First-principles data

CaGa2Se2Te2 [Cccm] | AM05 | hole eff. mass (directional harmonic avg.): 0.528 m_0
B2NSb, 2D form, +2.25% biaxial strain in its plane | LAK | strain energy E_s: 10.86 meV per atom | mean in-plane stress (σ_xx + σ_yy)/2 (negative in compression): 2.316 N/m
O8SiY4 [C2/m] | r²SCAN | average volume per atom: 14 Å3/atom
strontium tin selenide (SrSn2Se3) [Immm], -1.2% uniaxial strain along [010] | HSE06 | unit-cell edge length a: 4.335 Å | unit cell dimension b: 6.028 Å | unit cell dimension c: 13.04 Å | mass per unit volume: 5.479 g cm⁻³ | mean nearest-neighbor separation: 3.015 Å | distance from selenium to the closest atom in its first coordination shell: 3.014 Å
niobium molybdenum selenide (Nb2MoSe6) [C2/m] | OFR2 (remark: doubtful) | density of states within about 0.2 eV of the Fermi energy: 0.316 states/eV per atom
potassium silver copper telluride (K2AgCuTe2) [P-6m2] | AM05 | electron effective mass m*: 0.10 m_0
Mn2CoAl intermetallic [F-43m], -0.75% biaxial strain in the (110) plane | HSE06 | largest local magnetic moment (spin contribution): 3.734 μ_B
Pt2PdNi3 intermetallic [P2/m] | PBEsol | average nearest-neighbor distance at the 12-coordinate Pt site: 2.623 Å
Hg2Pb2SeTe3 [R-3m] | optB88-vdW | density of states within about 0.2 eV of the Fermi energy: 0.210 states/eV per atom
zirconium titanium selenide (Zr4TiSe5) [C2/m] | LDA+U | density of states within about 0.2 eV of the Fermi energy: 0.527 states/eV per atom
TiSn3S8 [R-3m], -1% biaxial strain in the (11-20) plane | PBEsol | average volume per atom: 22 Å3/atom
iron germanide (Fe5Ge2) [Ibam], -2% biaxial strain in the (001) plane | PBEsol | d_max from Fe to its first coordination shell: 2.792 Å | ε_⊥ (normal to the (001) plane): 2.312 %
Ni8AuInSn2 [P3m1], at 4 GPa | vdW-DF2 | density of states within about 0.4 eV of the Fermi energy: 1.018 states/eV per atom
cubic hafnium(IV) nitride, -1.5% biaxial strain in the (110) plane | DD-r²SCANH+SOC | theoretical electronic band gap: 1.8 eV; vs observed: unstrained Hf3N4 (cubic Th3P4 type, I-43d): band gap = 1.8 eV (nearly direct; spectroscopy combined with theory, soft X-ray spectroscopy)
BaMg2Au3 [P4/mmm] | PBEsol | bulk modulus B: 66 GPa
Ag2GeSSe2 [Cmc21], +2.4% biaxial strain in the (001) plane | r²SCAN | strain energy E_s: 6.101 meV per atom | half-trace of the in-plane stress tensor (compression negative): 1.656 GPa
ScOF [Pmmn] | vdW-DF (remark: doubtful) | hole eff. mass (directional harmonic avg.): 1.348 m_0
GeO6PbTe [P-6c2] | MACE-MPA-0 (machine-learned potential) | C44: 25.51 GPa | Voigt-Reuss-Hill Poisson ratio ν_VRH: 0.314 | longitudinal wave speed c_L in a polycrystal: 4.749 km s⁻¹ | transverse elastic wave velocity in the polycrystal: 2.474 km s⁻¹ | Debye temperature from elastic constants: 339.2 K
RuPtCuAl intermetallic [F-43m] | rVV10 (remark: without LO-TO splitting) | highest optical phonon frequency at Γ: 233 1/cm
VCu7 intermetallic [Fm-3m] | r²SCAN | bulk modulus B: 151 GPa
BaSrHgSn [F-43m] | r²SCAN | average volume per atom: 35 Å3/atom
C2H4P4 [Cc], at 3 GPa | HSE06+D3 | average volume per atom: 13 Å3/atom
FI3Sn [Pnma], at 4.5 GPa | HSE06+D3(BJ) | electron effective mass m*: 0.34 m_0
MnPd2Al4 intermetallic [R-3m], spins alternating (0001) planes | HISS | net magnetization: 0.0 Bohr magnetons per atom